DFT results

Formula, System, Method, Remark, ²⁹Si isotropic hyperfine coupling constant [MHz], ²⁹Si anisotropic hyperfine parameter b (with A∥ = a + 2b) [MHz]
4H-SiC, "defect pair of a vanadium-on-silicon substitution and a silicon-on-carbon antisite, 4H polytype, charge -1, spin 1, on the quasi-cubic site of C and the quasi-cubic site of Si, about C3v symmetry, nucleus: Si with 4 C at 1.84 to 1.89 Å, 3.18 Å from the atom with the most spin, mean of 6 alike", DD-PBE0 on HSE06 geometries, the isotropic part lacks core polarization, -7.94, -0.62
Si-I, "carbon-bismuth pair (C(Si)–Bi(Si)), charge 0, spin 1/2, about C3v symmetry, nucleus: Si with 4 Si at 2.33 to 2.36 Å, 6.46 Å from the atom with the most spin, mean of 3 alike", DD-PBE0 on HSE06 geometries, the isotropic part lacks core polarization, -2.69, -0.72